First-principles data

Within BEEF-vdW, Ba2SnP2F2 [P-4m2] is found to have a computed bandgap of 0.58 eV. Nd3Gd(BO3)4 [Pm] was studied in DFT (r2SCAN), where its crystal density equals 5.92 g cm⁻³ and its energy above the convex hull of competing phases equals 10 meV atom⁻¹. Within a learned potential, on a structure that the potential relaxed and DFT didn't, V5SiB4P2 [P-6m2] is found to have a mean atomic volume of the structure optimised with a machine-learned potential and not with DFT of 10.48 A^3/atom, an energy of formation ΔE_f from a machine-learned interatomic potential at the geometry optimized with that potential rather than DFT of -0.709 eV per atom and a ΔE_MLIP vs. competing phases (MLIP-relaxed, not DFT-relaxed) of 49 meV atom⁻¹. Li8CeO6 [R-3] was studied in DFT (r2SCAN), where its minimum splitting between the top two valence bands near the VBM equals 0.06 eV.